- PbMgS₂ [No. 166]: DFT (r2SCAN) m* of holes parallel to the (001) plane 0.54 m_e, c-axis hole effective mass 0.23 m_e
- Ni₇GaP₂ [No. 139]: DFT (r2SCAN) volume-normalized absorption cross section of a small nanosphere in water (400–700 nm) 20 μm²/μm³, volume-normalized absorption cross section of a small nanosphere in water (700–1350 nm) 4.1 μm²/μm³